ordered ZnSe0.5Te0.5 (space group No. 115) by HSE06@PBE => calculated band gap 1.69 eV; vs experimental value: ZnSe0.5Te0.5 (alloy, F-43m): band gap 2.3 eV
AgGaH6K2 (space group No. 225), at p = 6 GPa by RPBE => calculated band gap 0.00 eV